O_i near the a-HfO₂/a-SiO₂ interface, 1.8 Å into the amorphous HfO2 from interface 2, bonded to 4 Hf at charge +2, bonded to 2 Hf + 1 Si at charge -2; r2SCAN meta-GGA (remark: one site in one model; includes a wider rearrangement of the stack; the defect moves or rebonds away from this site; not converged with the cell's size; the same calculation in HSE06 missed its lab check); transition level above valence band of amorphous HfO2 (+2/0) 0.48 eV
H_i near the a-HfO₂/a-Al₂O₃ interface, site in a-Al₂O₃ at 0.8 Å from interface no. 2, bound to 1 O in the +1 state and to 2 Hf in the -1 state; r2SCAN meta-GGA (remark: one site in one model; not converged with the cell's size; its depth differs with its charge; the same calculation in HSE06 missed its lab check); transition level above valence band of amorphous HfO2 (+1/-1) 2.56 eV